With DFT-HSE06, we obtain for the (100) surface of tetragonal Co1 Ti2 (I4/mcm) (11.6 Å thick film) a density of states within about 0.2 eV of the Fermi level of 0.671 states/eV per atom.

With PET-MAD-S 1.6 (machine-learned potential), we obtain for a La substitutional on Ba in rhombohedral As1 Ba3 Sr1 (R3̄m) (1 out of 21) a substitution energy of 0.25 eV.